Calculated properties

[PBEsol] Eu3PI3 in Cc: PBEsol Eg of the non-f bands at the Hubbard-I valence = 1.9 eV
[PBEsol] Eu2O2Te in I4/mmm: PBEsol Eg of the non-f bands at the Hubbard-I valence = 1.1 eV
[PBEsol] SmCd2Ga2 in I4/mmm: PBEsol Eg of the non-f bands at the Hubbard-I valence = 0.0 eV
[PBEsol] PuCoC2 in Amm2: PBEsol Eg of the non-f bands at the Hubbard-I valence = 0.0 eV